DFT results

Within RPBE, Ag substitution for Mo at the (112)[1-10] symmetric tilt GB in C11b-type MoSi<sub>2</sub> (Γ = 1/0.82 atoms/nm²) (remark: not checked against measurements) is found to have an energy of the solute at its most stable segregation site minus that on a substitutional site in bulk MoSi<sub>2</sub> of -0.86 eV.